Computed values

K3LaBi2Se6 (C2/m)
functional: r2SCAN+rVV10
calculated energy band gap: 2.40 eV

Sc2WO5 (P21/c)
functional: DFT-r2SCAN
formation energy from the elements: -3.15 eV/atom

CaPd5C3 (P-3m1)
functional: DFT-r2SCAN
calculated energy band gap: 0.00 eV

KNi6O12 (I4/m), double counting: following, bands: r2scan, kelvin: 600
functional: r2SCAN+DMFT at 600 K, paramagnetic
gap in the paramagnetic DMFT spectral function: 0.0 eV
DMFT mass renormalization: 1.30
DMFT Sommerfeld coefficient Cel/T per formula unit: 28.2 mJ/(mol K²)
largest long-time local moment (z component, paramagnetic DMFT): 0.16 Bohr magnetons
maximum root-mean-square z component of the instantaneous local moment in DMFT: 1.19 Bohr magnetons

Cs3SiH3I2 (P3m1)
functional: DFT-r2SCAN
ρ: 3.81 g/cm^3
formation energy with respect to competing phases: 42 meV per atom
cohesive energy per atom: 2.70 eV/atom

LuCoC (P4/mmm)
functional: DFT-r2SCAN
total magnetic moment per atom: 0.00 μB per atom

LuMnF6 (I4/mmm)
functional: r2SCAN+U
formation energy from the elements: -3.52 eV/atom

PdAgGa2 (P-3m1)
functional: DFT-r2SCAN
formation energy from the elements: -0.21 eV/atom